Relaxed structures from a DFT study of interstitial O near the interface of amorphous ZrO2 on amorphous Al2O3

They can include metastable forms and reference structures, such as a clean host or a free molecule. Learned potentials proposed many of the starting structures, and made any amorphous part.

A periodic cell (Al52O159Zr40, charge +1, net moment 1 μB), relaxed in r2SCAN:
251
Lattice="11 0 0 0 11 0 0 0 23.5601" pbc="T T T"
O 0.717 4.47 0.165
Zr 0.034 6.515 0.194
Al 3.25 7.09 0.2
Zr 4.62 2.221 0.448
Zr 1.118 9.439 0.36
O 9.575 3.054 0.548
O 7.133 7.228 0.505
O 2.357 0.095 0.597
O 3.744 5.365 0.578
Zr 8.078 1.763 0.823
O 8.821 10.882 0.976
O 10.104 8.236 1.069
Zr 8.048 8.909 1.067
Zr 4.51 9.957 1.13
O 1.69 7.508 1.299
O 4.409 7.733 1.487
O 7.426 4.944 1.59
O 0.883 1.907 1.653
O 6.381 9.862 1.821
Zr 5.356 5.748 1.921
O 4.339 1.028 2.021
O 4.997 3.613 2.024
O 10.196 5.797 2.11
Zr 0.027 3.752 2.181
O 0.772 9.787 2.387
O 6.983 1.494 2.576
Zr 2.089 0.564 2.777
O 3.353 9.83 2.787
O 1.624 4.307 3.093
Zr 10.629 8.077 3.075
O 8.517 8.992 3.12
Zr 2.973 7.892 3.329
Zr 8.315 5.308 3.381
O 3.939 6.1 3.416
O 6.662 6.674 3.377
Zr 5.195 2.328 3.598
O 9.513 3.578 3.598
Zr 7.353 10.719 3.656
O 1.213 7.075 3.946
O 3.307 1.561 4.136
O 9.089 0.728 4.151
O 6.944 3.869 4.2
O 9.369 6.946 4.384
O 0.984 0.736 4.475
O 5.973 9.448 4.486
O 4.415 3.846 4.712
Zr 2.68 4.938 4.651
Zr 7.448 7.883 4.9
Zr 8.371 2.481 5.015
O 10.847 8.964 4.989
O 6.52 1.329 5.111
O 3.393 8.301 5.256
Zr 10.399 10.848 5.515
O 8.361 9.745 5.597
O 1.801 3.363 5.665
O 7.513 5.933 5.7
Zr 2.355 1.383 5.998
Zr 5.828 4.7 5.994
Zr 10.9 7.133 6.062
O 1.589 5.893 6.166
Zr 4.756 9.399 6.214
O 4.167 0.373 6.293
O 10.018 1.944 6.284
O 10.179 5.167 6.299
O 4.145 5.842 6.464
O 7.688 3.43 6.705
O 6.516 8.264 6.694
O 1.303 10.845 6.779
O 4.85 3.216 7.2
Zr 0.723 4.114 7.23
Zr 5.744 1.39 7.486
Zr 8.481 5.236 7.545
O 1.083 8.073 7.455
O 9.333 7.345 7.622
Zr 7.814 9.675 7.589
O 9.914 10.437 7.556
O 7.77 0.793 7.686
Zr 2.865 6.889 7.672
O 1.55 2.309 7.928
O 5.823 10.322 7.949
O 6.416 5.272 7.977
O 3.75 8.723 8.012
Zr 9.536 1.611 8.272
O 9.982 3.736 8.426
Zr 0.734 9.865 8.456
O 1.533 5.449 8.55
O 3.981 1.002 8.864
Zr 5.072 4.216 9.036
O 6.168 2.423 9.244
O 4.083 6.063 9.427
O 10.971 0.722 9.529
O 8.402 9.314 9.509
O 8.59 5.603 9.569
Zr 4.307 10.057 9.571
Zr 2.247 1.78 9.786
O 3.196 3.647 9.798
O 2.183 10.438 9.826
Zr 9.457 7.466 9.916
O 8.923 2.19 10.14
O 0.053 8.723 10.053
O 5.797 8.518 10.173
O 2.277 7.423 10.293
Zr 2.101 5.362 10.51
O 0.79 3.735 10.632
Zr 9.593 4.075 10.63
O 5.837 10.98 10.682
Zr 5.64 1.913 11.143
O 5.592 4.073 11.078
O 10.647 6.095 11.091
Zr 4.49 7.28 11.074
Zr 7.286 9.643 11.202
O 3.72 1.575 11.447
Zr 10.17 0.867 11.478
O 3.681 9.132 11.459
O 8.457 7.871 11.609
Zr 1.563 8.98 11.57
O 1.285 1.457 11.747
O 8.195 0.381 11.952
O 8.247 4.493 12.157
O 3.257 5.947 12.208
O 6.175 6.591 12.214
O 10.173 2.748 12.291
Al 6.521 4.859 12.291
O 10.936 10.124 12.309
Al 0.879 3.195 12.355
Al 2.732 1.25 12.905
Al 10.774 6.325 12.864
O 6.466 2.154 12.972
O 1.137 7.499 13.015
Al 7.552 7.38 13.131
O 0.696 4.828 13.184
O 6.963 9.133 13.178
O 2.113 10.492 13.403
Al 8.105 1.372 13.541
O 2.242 2.952 13.497
O 9.116 6.356 13.699
Al 2.753 6.652 13.793
O 4.217 0.698 13.872
O 9.798 0.754 13.873
Al 8.412 4.592 14.14
O 6.625 4.667 14.057
O 3.558 8.236 14.144
Al 0.314 10.695 14.061
Al 5.615 1.567 14.432
O 8.648 2.861 14.47
Al 3.572 10.048 14.451
O 7.018 0.501 14.739
O 4.384 5.916 14.668
Al 1.539 4.166 14.789
Al 6.853 9.73 14.849
O 6.775 7.352 14.917
O 0.866 1.256 14.997
Al 10.228 2.162 15.075
O 1.944 5.917 15.233
Al 4.912 7.582 15.182
Al 5.391 4.659 15.3
O 10.841 9.693 15.447
O 10.853 3.877 15.473
O 5.183 9.526 15.457
O 5.213 2.867 15.564
O 8.238 9.209 15.817
O 8.445 5.245 15.969
O 3.026 10.803 15.986
Al 2.215 1.417 16.096
O 2.448 3.279 16.072
Al 8.209 7.349 16.079
O 9.981 7.129 16.41
O 9.654 1.249 16.491
Al 9.34 10.445 16.535
Al 10.267 5.234 16.59
Al 0.061 8.5 16.744
O 4.275 7.403 16.851
Al 2.322 6.368 16.968
O 5.841 4.921 17.059
Al 4.317 10.357 17.215
Al 5.489 2.454 17.321
O 5.266 0.785 17.415
O 1.646 8.015 17.418
O 7.239 2.884 17.505
Al 7.628 4.686 17.476
O 0.752 5.593 17.499
Al 8.489 1.675 17.707
O 7.339 7.186 17.663
O 8 0 17.776
O 2.342 1.66 17.799
Al 2.495 3.495 17.867
O 10.294 9.708 17.866
O 3.2 5.23 18.026
Al 5.589 7.64 17.998
O 9.634 4.414 18.112
O 5.507 9.369 18.23
O 2.962 10.204 18.518
O 4.345 3.176 18.568
Al 4.879 4.989 18.621
Al 6.907 10.229 18.877
Al 2.131 8.745 18.975
O 1.196 3.658 19.092
Al 2.283 0.68 19.232
O 7.632 5.129 19.217
Al 0.148 5.16 19.162
O 9.078 2.068 19.286
O 5.283 6.586 19.354
Al 8.051 6.958 19.407
Al 10.548 10.422 19.487
O 0.546 0.86 19.57
Al 8.818 3.838 19.742
O 9.792 6.801 19.669
O 7.746 8.857 19.651
O 0.643 9.079 19.901
O 6.687 0.426 20.233
O 1.145 6.277 20.181
O 3.045 7.963 20.243
O 2.588 2.059 20.371
Al 0.707 2.513 20.368
O 5.337 4.401 20.425
Al 3.946 3.189 20.536
Al 0.028 7.587 20.635
Al 8.247 1.287 20.697
O 10.34 4.063 20.711
O 9.404 10.832 20.732
O 7.825 3.076 21.028
Al 2.703 6.294 21.03
O 3.857 10.516 21.004
Al 5.759 6.046 21.137
O 7.289 6.948 21.104
O 2.553 10.998 21.059
O 2.98 4.501 21.342
Al 7.328 8.675 21.359
Al 4.077 8.678 21.524
Al 5.448 0.285 21.553
O 5.021 2.165 21.561
O 5.733 9.352 21.648
Al 6.354 3.446 21.828
O 4.368 6.892 21.941
O 0.411 2.378 22.143
O 0.114 8.03 22.348
O 8.232 1.056 22.46
Al 10.32 3.802 22.605
O 6.403 5.066 22.553
O 8.421 9.214 22.586
Al 9.383 10.715 22.59
O 1.971 6.31 22.687
O 9.414 5.449 22.915
Al 2.485 4.508 23.119
O 3.175 8.861 23.113
O 0.088 10.944 23.059
O 5.192 0.32 23.302
O 2.758 2.729 23.409
Al 1.27 1.458 23.47
O 6.524 2.733 23.503
Al 7.745 5.673 23.522

A periodic cell (Al52O159Zr40), relaxed in r2SCAN:
251
Lattice="11 0 0 0 11 0 0 0 23.5601" pbc="T T T"
O 0.702 4.464 0.148
Zr 0.018 6.511 0.17
Al 3.255 7.066 0.171
Zr 1.133 9.423 0.329
Zr 4.61 2.22 0.46
O 9.585 3.057 0.541
O 7.115 7.219 0.486
O 2.333 0.093 0.566
O 3.723 5.344 0.577
Zr 8.089 1.765 0.837
O 10.093 8.231 1.052
Zr 8.046 8.877 1.074
Zr 4.488 9.934 1.083
O 1.66 7.502 1.291
O 8.579 10.909 1.41
O 4.387 7.695 1.478
O 0.868 1.897 1.642
O 7.431 4.943 1.592
O 6.313 9.751 1.796
Zr 5.352 5.733 1.916
O 4.31 1.025 2.017
O 4.991 3.615 2.031
O 10.214 5.807 2.107
Zr 0.012 3.747 2.163
O 0.77 9.771 2.361
O 6.928 1.564 2.592
O 3.341 9.819 2.748
Zr 2.075 0.548 2.757
O 1.621 4.285 3.076
Zr 10.663 8.031 3.051
O 8.517 8.915 3.123
Zr 2.99 7.882 3.296
Zr 8.307 5.312 3.394
O 3.953 6.088 3.419
O 6.664 6.676 3.37
Zr 7.43 10.742 3.472
Zr 5.17 2.328 3.621
O 9.498 3.566 3.58
O 1.254 7.026 3.929
O 3.28 1.56 4.125
O 9.078 0.723 4.189
O 6.947 3.901 4.218
O 9.4 6.929 4.389
O 0.972 0.719 4.461
O 6.048 9.531 4.468
Zr 2.655 4.95 4.627
O 4.401 3.86 4.721
Zr 7.466 7.917 4.879
Zr 8.356 2.484 5.033
O 10.908 8.948 4.956
O 6.493 1.409 5.155
O 3.435 8.337 5.204
Zr 10.407 10.817 5.522
O 8.461 9.67 5.631
O 1.792 3.372 5.657
O 7.522 5.96 5.705
Zr 2.337 1.388 5.98
Zr 5.825 4.733 5.988
Zr 10.903 7.134 6.065
O 1.597 5.901 6.173
Zr 4.784 9.437 6.165
O 4.159 0.404 6.291
O 10.036 1.949 6.285
O 10.189 5.162 6.297
O 4.157 5.879 6.464
O 7.705 3.447 6.72
O 6.515 8.294 6.671
O 1.304 10.843 6.774
O 4.861 3.247 7.2
Zr 0.733 4.121 7.233
Zr 5.764 1.416 7.449
Zr 8.489 5.245 7.544
O 1.098 8.084 7.452
O 9.369 7.328 7.64
Zr 7.824 9.688 7.58
O 9.933 10.445 7.578
O 7.794 0.803 7.657
Zr 2.881 6.905 7.676
O 1.561 2.313 7.927
O 5.833 10.352 7.928
O 6.425 5.297 7.976
O 3.763 8.745 7.981
Zr 9.561 1.613 8.264
O 10.002 3.741 8.434
Zr 0.754 9.867 8.462
O 1.536 5.463 8.555
O 3.997 1.018 8.879
Zr 5.09 4.228 9.032
O 6.188 2.433 9.229
O 4.093 6.074 9.429
O 0 0.734 9.533
O 8.404 9.298 9.498
Zr 4.319 10.063 9.547
O 8.596 5.6 9.574
Zr 2.257 1.786 9.79
O 3.21 3.656 9.786
O 2.201 10.443 9.826
Zr 9.473 7.461 9.916
O 8.939 2.184 10.135
O 0.066 8.723 10.055
O 5.798 8.517 10.16
O 2.295 7.432 10.299
Zr 2.118 5.359 10.505
O 0.815 3.732 10.643
Zr 9.606 4.071 10.627
O 5.845 10.977 10.678
Zr 5.641 1.913 11.124
O 5.597 4.071 11.073
O 10.66 6.086 11.094
Zr 4.49 7.292 11.082
Zr 7.293 9.637 11.193
Zr 10.184 0.869 11.476
O 3.722 1.601 11.457
O 3.693 9.144 11.461
O 8.467 7.87 11.607
Zr 1.575 8.977 11.582
O 1.295 1.456 11.759
O 8.209 0.369 11.942
O 8.25 4.482 12.145
O 3.26 5.94 12.208
O 6.184 6.59 12.204
O 10.183 2.751 12.285
Al 6.529 4.858 12.28
O 10.945 10.123 12.301
Al 0.891 3.195 12.37
Al 2.743 1.244 12.916
Al 10.784 6.311 12.869
O 6.468 2.138 12.956
O 1.143 7.488 13.021
Al 7.559 7.373 13.128
O 0.704 4.818 13.204
O 6.961 9.124 13.167
O 2.114 10.488 13.4
Al 8.107 1.365 13.528
O 2.238 2.932 13.53
O 9.12 6.341 13.686
Al 2.759 6.623 13.808
O 4.232 0.672 13.859
O 9.806 0.756 13.861
O 6.629 4.664 14.042
Al 8.414 4.585 14.136
O 3.552 8.219 14.142
Al 0.318 10.692 14.058
Al 5.616 1.557 14.426
Al 3.573 10.034 14.448
O 8.646 2.853 14.459
O 7.025 0.491 14.726
O 4.386 5.908 14.658
Al 1.539 4.131 14.83
Al 6.844 9.722 14.837
O 6.776 7.337 14.908
O 0.851 1.232 15.04
Al 10.219 2.148 15.086
Al 4.911 7.573 15.188
Al 5.404 4.662 15.295
O 1.952 5.881 15.258
O 5.181 9.508 15.442
O 10.829 9.662 15.407
O 5.206 2.876 15.534
O 10.839 3.862 15.482
O 8.222 9.196 15.806
O 8.43 5.238 15.958
O 3.018 10.779 15.973
O 2.415 3.231 16.13
Al 8.2 7.335 16.082
Al 2.189 1.369 16.168
O 9.974 7.119 16.382
O 9.613 1.23 16.485
Al 9.319 10.428 16.511
Al 10.244 5.224 16.591
Al 0.07 8.48 16.712
O 4.305 7.387 16.856
Al 2.278 6.327 17.006
O 5.846 4.918 17.054
Al 4.316 10.345 17.209
O 5.267 0.78 17.332
Al 5.474 2.45 17.291
O 1.647 7.997 17.41
O 7.224 2.863 17.478
Al 7.638 4.659 17.483
O 0.703 5.593 17.519
Al 8.456 1.647 17.715
O 7.349 7.176 17.674
O 10.293 9.697 17.807
O 7.996 10.964 17.803
O 2.376 1.587 17.869
Al 2.498 3.423 17.931
Al 5.599 7.64 18.007
O 9.57 4.395 18.094
O 3.18 5.208 18.066
O 5.531 9.371 18.224
O 2.993 10.16 18.48
O 4.372 3.17 18.552
Al 4.881 4.981 18.622
Al 6.921 10.195 18.924
Al 2.131 8.744 18.984
O 1.125 3.633 19.068
Al 0.102 5.12 19.177
O 7.59 5.091 19.236
O 9.021 2.057 19.297
Al 2.358 0.6 19.368
O 5.31 6.579 19.365
Al 8.008 6.919 19.438
Al 10.581 10.409 19.402
O 0.569 0.829 19.573
O 9.746 6.764 19.665
O 7.702 8.806 19.712
Al 8.788 3.817 19.765
O 0.582 9.013 19.825
O 1.101 6.234 20.195
O 3.031 7.899 20.221
O 6.672 0.395 20.284
O 2.627 2.064 20.371
Al 0.829 2.458 20.36
O 5.316 4.393 20.442
Al 3.928 3.176 20.553
Al 10.994 7.555 20.604
O 9.377 10.788 20.602
Al 8.222 1.277 20.723
O 10.285 4.101 20.719
Al 2.667 6.272 21.019
O 3.853 10.43 20.972
O 2.404 10.646 20.982
O 7.815 3.044 21.082
Al 5.727 6.031 21.165
O 7.284 6.901 21.164
O 2.96 4.497 21.351
Al 7.299 8.631 21.427
Al 5.355 0.263 21.545
Al 4.042 8.684 21.5
O 5.014 2.166 21.583
O 5.724 9.307 21.744
Al 6.329 3.429 21.846
O 4.34 6.883 21.957
O 0.407 2.368 22.119
O 0.079 8.037 22.314
Al 9.486 10.634 22.355
O 8.383 0.99 22.505
Al 10.309 3.795 22.577
O 6.356 5.038 22.592
O 8.435 9.246 22.612
O 1.947 6.31 22.684
O 9.395 5.447 22.921
Al 2.468 4.497 23.118
O 3.16 8.837 23.123
O 0.024 10.932 23.109
O 5.175 0.327 23.302
O 2.744 2.724 23.42
Al 1.266 1.463 23.455
O 6.536 2.689 23.507
Al 7.727 5.66 23.516

A periodic cell (Al52O159Zr40, charge +2), relaxed in r2SCAN:
251
Lattice="11 0 0 0 11 0 0 0 23.5601" pbc="T T T"
O 6.452 2.788 0.001
Al 7.738 5.7 0.048
O 0.68 4.463 0.141
Zr 0.034 6.503 0.207
Al 3.223 7.064 0.262
Zr 1.045 9.43 0.281
Zr 4.537 2.205 0.427
O 9.504 2.995 0.436
O 2.312 0.121 0.475
O 3.727 5.34 0.583
O 7.08 7.241 0.57
Zr 7.971 1.777 0.816
O 8.755 10.922 0.857
O 10.069 8.243 1.038
Zr 8.027 8.902 1.044
Zr 4.487 9.932 1.184
O 1.646 7.51 1.306
O 0.839 1.901 1.638
O 7.396 4.935 1.64
O 4.379 7.692 1.578
O 6.371 9.885 1.808
O 4.288 0.999 2.003
O 4.926 3.58 2.043
Zr 5.316 5.714 1.97
O 10.199 5.808 2.122
Zr 10.99 3.768 2.165
O 0.709 9.828 2.316
O 6.973 1.499 2.571
Zr 2 0.555 2.796
O 3.264 9.822 2.785
O 1.568 4.287 3.102
Zr 10.603 8.085 3.055
O 8.5 9.007 3.089
Zr 8.28 5.301 3.434
O 6.617 6.663 3.408
Zr 2.958 7.869 3.372
O 3.9 6.053 3.455
Zr 5.145 2.304 3.603
O 9.475 3.567 3.579
Zr 7.327 10.71 3.678
O 1.18 7.085 3.953
O 9.065 0.721 4.141
O 3.257 1.534 4.126
O 6.903 3.857 4.214
O 9.339 6.958 4.376
O 0.94 0.735 4.471
O 5.94 9.431 4.48
O 4.377 3.793 4.745
Zr 2.647 4.897 4.672
Zr 7.417 7.874 4.907
Zr 8.343 2.469 5.015
O 10.823 8.97 4.963
O 6.504 1.305 5.098
O 3.375 8.287 5.281
Zr 10.358 10.84 5.521
O 8.328 9.745 5.587
O 1.75 3.337 5.665
O 7.502 5.912 5.692
Zr 2.339 1.37 6.013
Zr 5.797 4.686 6.009
Zr 10.884 7.129 6.046
O 1.567 5.879 6.165
Zr 4.741 9.397 6.231
O 4.157 0.373 6.287
O 9.984 1.926 6.285
O 10.16 5.165 6.294
O 4.117 5.824 6.463
O 7.665 3.411 6.71
O 6.497 8.251 6.697
O 1.281 10.835 6.763
O 4.832 3.212 7.225
Zr 0.7 4.107 7.242
O 1.062 8.066 7.443
Zr 5.728 1.385 7.504
Zr 8.463 5.224 7.545
O 9.306 7.344 7.614
Zr 7.8 9.661 7.597
O 9.893 10.421 7.55
O 7.751 0.779 7.698
Zr 2.846 6.885 7.677
O 1.548 2.301 7.929
O 5.809 10.31 7.946
O 6.399 5.264 7.978
O 3.739 8.718 8.019
Zr 9.509 1.606 8.28
O 9.96 3.728 8.419
Zr 0.72 9.861 8.452
O 1.534 5.434 8.551
O 3.973 0.989 8.849
Zr 5.066 4.208 9.061
O 6.161 2.415 9.259
O 4.083 6.055 9.432
O 10.948 0.711 9.522
O 8.4 9.318 9.509
O 8.578 5.594 9.57
Zr 4.308 10.05 9.58
Zr 2.26 1.778 9.78
O 3.188 3.643 9.83
O 2.176 10.431 9.82
Zr 9.449 7.464 9.902
O 0.042 8.728 10.044
O 8.913 2.196 10.154
O 5.809 8.513 10.173
O 2.264 7.42 10.263
Zr 2.082 5.374 10.521
O 0.758 3.743 10.609
Zr 9.579 4.077 10.639
O 5.853 10.977 10.668
O 5.604 4.063 11.102
O 10.64 6.111 11.077
Zr 4.509 7.265 11.066
Zr 5.664 1.904 11.166
Zr 7.293 9.642 11.207
O 3.744 1.536 11.436
O 3.686 9.114 11.447
Zr 10.176 0.862 11.478
Zr 1.57 8.987 11.543
O 8.457 7.867 11.599
O 1.296 1.458 11.725
O 8.208 0.376 11.966
O 8.258 4.503 12.191
O 3.257 5.976 12.207
O 6.18 6.584 12.236
O 10.183 2.736 12.31
Al 0.884 3.197 12.321
Al 6.522 4.85 12.328
O 10.955 10.13 12.306
Al 10.766 6.359 12.847
Al 2.736 1.263 12.892
O 6.487 2.142 12.997
O 1.139 7.522 12.998
O 0.706 4.861 13.131
Al 7.566 7.382 13.128
O 6.977 9.13 13.182
O 2.273 2.998 13.424
O 2.142 10.485 13.396
Al 8.124 1.348 13.566
O 9.124 6.39 13.714
Al 2.743 6.699 13.774
O 4.212 0.727 13.896
O 9.814 0.725 13.904
O 6.631 4.644 14.094
O 3.584 8.25 14.149
Al 0.352 10.689 14.055
Al 8.425 4.581 14.163
Al 5.64 1.554 14.452
O 8.668 2.844 14.486
Al 3.584 10.066 14.46
Al 1.546 4.239 14.699
O 4.395 5.892 14.672
O 7.032 0.468 14.754
O 0.94 1.283 14.915
O 6.793 7.384 14.935
Al 6.895 9.686 14.872
Al 10.276 2.167 15.039
O 1.942 5.986 15.22
Al 4.929 7.554 15.162
Al 5.385 4.619 15.334
O 10.869 3.903 15.42
O 5.196 9.526 15.476
O 10.921 9.694 15.468
O 5.224 2.811 15.629
O 8.316 9.191 15.822
Al 2.293 1.524 16.008
O 2.437 3.379 15.969
O 8.492 5.274 15.96
O 3.08 10.861 16.024
Al 8.28 7.321 16.069
O 9.801 1.275 16.504
O 10.074 7.101 16.463
Al 9.419 10.461 16.531
Al 10.329 5.228 16.591
O 4.244 7.362 16.832
Al 0.12 8.502 16.774
Al 2.479 6.388 16.951
O 5.886 4.956 17.052
Al 4.406 10.309 17.168
Al 5.594 2.375 17.375
O 7.328 2.903 17.445
O 5.422 0.678 17.49
Al 7.668 4.719 17.478
O 0.912 5.373 17.482
O 1.681 7.977 17.487
O 8.091 0.049 17.717
Al 8.599 1.726 17.676
O 2.308 1.853 17.708
Al 2.096 3.743 17.729
O 7.381 7.153 17.653
O 10.361 9.725 17.887
O 3.266 5.139 18.016
Al 5.601 7.548 17.973
O 9.653 4.491 18.118
O 5.533 9.278 18.172
Al 4.94 4.885 18.632
O 3.058 10.246 18.592
O 4.621 3.087 18.668
Al 6.869 10.317 18.727
Al 2.405 0.801 19.047
Al 2.169 8.776 19.013
O 1.095 3.636 19.213
O 7.631 5.135 19.239
O 9.115 2.143 19.28
Al 0.105 5.163 19.262
O 5.252 6.522 19.333
Al 8.088 7.01 19.38
Al 10.587 10.439 19.516
O 0.706 0.785 19.576
O 9.829 6.883 19.637
O 7.777 8.964 19.571
Al 8.822 3.889 19.789
O 0.69 9.112 19.951
O 6.716 0.509 20.071
O 1.196 6.313 20.148
O 3.089 7.997 20.273
O 2.741 1.925 20.362
Al 0.969 2.378 20.415
Al 4.042 3.108 20.49
O 5.388 4.396 20.512
Al 8.243 1.32 20.625
Al 0.071 7.605 20.636
O 10.225 4.355 20.77
O 9.463 10.968 20.782
Al 2.756 6.274 21.015
O 7.254 7.038 21.022
Al 5.792 6.052 21.124
O 7.932 3.062 21.155
Al 7.283 8.757 21.242
O 3.003 4.459 21.308
O 3.29 10.525 21.359
O 5.676 9.508 21.51
O 5.132 2.151 21.598
Al 4.089 8.665 21.59
Al 5.92 0.418 21.716
Al 6.391 3.492 21.858
O 4.412 6.892 21.942
O 2.199 10.742 21.945
O 0.363 2.423 22.074
O 7.704 0.815 22.36
O 0.148 8.046 22.353
Al 10.249 3.862 22.542
O 8.372 9.177 22.531
O 6.487 5.116 22.553
Al 9.248 10.723 22.59
O 1.988 6.3 22.672
O 9.386 5.508 23
Al 2.469 4.502 23.076
O 10.965 10.988 23.095
O 3.239 8.807 23.207
O 5.057 0.276 23.276
Al 1.159 1.498 23.446
O 2.691 2.726 23.385
